{"formula": "a-InGaZnO4 (low density, 5.24 g/cc)", "case": "O atom (bonded to 1 In and 2 Zn at 1.92 to 2.04 Å), defect-free, quenched sample 4", "xc": "HSE06 on r2SCAN geometries", "remark": "such values missed their lab check; a learned potential made the glass; the sign means little, as η is near 1", "¹⁷O C_Q [MHz]": -3.73}